Q: What does ωB97M-V//r2SCAN+rVV10 with a CCSD(T) cluster correction give for the ligand transfer F* + B(OCH3)3 → OCH3* + BF(OCH3)2, which hands OCH3 to a top Si atom (originally bonded to 3 O and 1 F) on (101) surface of α-cristobalite SiO2 with 4.9 F/nm² (simulation cell with a 1.63 nm² cross-section parallel to the surface) (remark: not checked against measurements)?
A: The adsorption energy before reaction (negative if bound) is -0.41 eV, the reaction energy (from the separated reactants to the separated products) is 0.11 eV, the reaction energy (from the separated reactants to the adsorbed products, before desorption) is -0.33 eV and the desorption energy of the gaseous product is 0.44 eV.

Task: estimate the RPBE//r2SCAN+rVV10 result for the reaction SiH2Br2(g) → SiH2Br* + Br* (dissociative adsorption; SiH2Br goes to the Si rest atom and Br to the Si adatom) at an adatom and the nearest rest atom (bare Si and bare Si) on clean Si(111)-2×2 adatom surface (cell cross-section 1.54 nm² parallel to the surface) (remark: not checked against measurements).
Answer: adsorption energy before reaction (negative if bound) 0.24 eV and reaction energy (from the separated reactants to the product) -1.45 eV

Task: estimate the r2SCAN+rVV10 result for the etch step (*N)SiF3 + HF(g) → *NH + SiF4(g) (HF breaking the last Si-N back bond, with a neighbouring group of the surface as the proton's relay; once the site has reacted with 2 HF; the site also has a dative bond to *NH2) on β-Si3N4(10-10) with 4.5 NH2 and 4.5 NH per nm² (1.32 nm² cell) (remark: not checked against measurements).
Answer: adsorption energy before reaction (negative if bound) -0.84 eV, reaction energy (from the separated reactants to the separated products) -0.40 eV, reaction energy (from the separated reactants to the adsorbed products, before desorption) -0.83 eV and desorption energy of the gaseous product 0.43 eV